We ran r2SCAN meta-GGA on the (001) surface of ReRuOs [Cmcm] and found that its work function is 4.83 eV. When the (0001) surface of Hf2BTe [P63/mmc] is calculated with r2SCAN meta-GGA, the work function is 4.73 eV.